{"compound": "MgPt2Zn2Ga2", "space_group": "R-3m", "system": "neutral Ga vacancy, 28-atom cell", "method": "r2SCAN meta-GGA", "density of states within about 0.4 eV of the Fermi energy [states/eV per atom]": 0.298}
{"compound": "Mn3Nb2Ge", "space_group": "R-3m, #166", "system": "V_Mn[0] defect, 24 atoms per supercell", "method": "DFT (PBEsol)", "remark": "doubtful", "total spin magnetic moment of the cell [Bohr magnetons]": 8.642}
{"compound": "Nb3TaP4", "space_group": "Cm, #8", "system": "Ta_Nb[0] defect (site 2 of 3), 24-atom supercell, elemental reference states", "method": "WC", "remark": "doubtful: it includes the strain energy of another functional's geometry", "formation enthalpy [eV]": 0.16}
{"compound": "Al3NiTi12", "space_group": "P4/mmm, #123", "system": "Cd_Al defect (site 2 of 2), 1 of 6 replaced", "method": "r2SCAN meta-GGA", "lattice parameter a [angstrom]": 4.024, "c [angstrom]": 16.09, "average distance from the impurity site to the 12 nearest atoms [angstrom]": 2.905, "atomic volume change ΔΩ/Ω0 [%]": 0.876}
{"compound": "Rb2MgCdF6", "space_group": "Fm-3m", "method": "SevenNet-l3i5 (machine-learned potential)", "bulk elastic modulus [GPa]": 61}
{"compound": "Se", "space_group": "Pm-3m", "system": "(111) surface, 12.9 Å film", "observed": "Se (P3121): mean surface energy 0.291 J/m² (sessile drop)", "method": "DFT (PBEsol)", "surface energy γ [J m⁻²]": 0.44}
{"compound": "CoZr2Sc", "space_group": "Pnma, #62", "method": "DFT (PBEsol)", "average volume per atom [Å^3/atom]": 19.4}
{"compound": "TiZrSi2Se2", "space_group": "P4mm, #99", "system": "Si_Se[0] defect (4-fold site), 24-atom supercell, elemental reference states", "method": "DFT (PBEsol)", "formation enthalpy [eV]": 1.74}
{"compound": "Co2HfB2", "space_group": "I4/mmm, #139", "system": "P_B defect, 1 of 10 replaced", "method": "GAM", "density of states within about 0.4 eV of the Fermi energy [states/eV per atom]": 0.493}
{"compound": "NiCoMn2", "space_group": "I-4m2, #119", "system": "(100)-oriented surface, thickness t = 5.2 Å", "method": "DFT (PBEsol)", "remark": "doubtful", "total magnetic moment per atom [μB per atom]": 0.84}
{"compound": "Ga3AlAs2Sb2", "space_group": "Pm", "system": "Pb substituting for Ga (site 3 of 3), 1 in 12", "method": "SCAN+rVV10", "remark": "doubtful: it includes the strain energy of another functional's geometry", "substitutional energy [eV]": 1.40}
{"compound": "ZrTl2Se3", "space_group": "P2_1/m, #11", "system": "V_Zr[0] defect, 24 atoms per supercell", "method": "GW (G0W0@HSE06)", "remark": "doubtful", "calculated max. energy gap near EF [eV]": 0.827, "calculated E_LUMO − E_HOMO [eV]": 0.827}
{"compound": "Ga4Pt3MnY2", "space_group": "P-4m2, #115", "system": "Ga_Pt[0] defect (5-fold site), 30 atoms per supercell", "method": "PBEsol+DMFT", "long-time d-shell moment in the paramagnet (maximum over sites) [Bohr magnetons]": 3.161, "largest unscreened (instantaneous) d-shell local moment [Bohr magnetons]": 3.395}
{"compound": "CoRu3Ca2Ge4", "space_group": "P-4m2, #115", "method": "DFT (PBEsol)", "density of states within about 0.4 eV of the Fermi energy [states/eV per atom]": 0.590}
{"compound": "AgCo2Sc5", "space_group": "Fmmm, #69", "method": "r2SCAN meta-GGA", "lattice parameter a [angstrom]": 10.05, "b-axis length [angstrom]": 10.05, "c [angstrom]": 12.07}
{"compound": "ZnCu5Sc6", "space_group": "Cmmm, #65", "method": "r2SCAN meta-GGA", "ΔHf [eV per atom]": -0.31}